| Crystal | Symmetry | System | Theory | Remark | Net spin moment of the cell [μB] | Largest spin moment on one atom [μB] |
|---|---|---|---|---|---|---|
| Rb9BaCu2Sb4 | P1 | middle pair | MS0 | doubtful: the moment doesn't fit the electron count, so bands are partly filled on this k-mesh | 1.222 | 0.057 |
| calcium orthostannate (Ca₂SnO₄) | Imma | In-for-Sn substitution, 1-in-4 replacement | TASK | doubtful: the moment doesn't fit the electron count, so bands are partly filled on this k-mesh | 0.889 | 0.155 |